DFT results

Compound & Case & Method & Remark & Desorption energy of the gaseous product [eV] \\
\hline
α-cristobalite SiO2(101) with 4.9 NH2 per nm² & etch step (*O)2SiF2 + HF(g) + HF(g) → (*O)SiF3 + *OH + HF(g) (HF breaking the Si-O back bond, with a second HF as the proton's relay; once the site has reacted with 1 HF), 1.63 nm² cell & rev-vdW-DF2//r²SCAN+rVV10 & not checked against measurements; a better way to the gas may need less; the surface is metastable, as it has a lower form & 0.46 \\